Calculated properties

| formula | space group | system | theory | remark | electrical resistivity in the T → 0 limit [μΩ-cm] | residual resistivity per unit defect concentration [μΩ cm per % of sites] |
|---|---|---|---|---|---|---|
| Al3Zr | I4/mmm | randomly placed Al vacancies, D023 structure, 5.8 per 100 lattice sites, or 8% of the Al sites, atoms at rest, averaged over directions | LDA + Kubo-Greenwood on PBEsol geometries | not checked against measurements | 123 | 21 |
| Ta (tantalum) | Im-3m | randomly distributed B interstitials, concentration of 6.0 per 100 host sites, no thermal vibrations, isotropic average | LDA + Kubo-Greenwood on PBEsol geometries | not checked against measurements | 32.3 | 5.4 |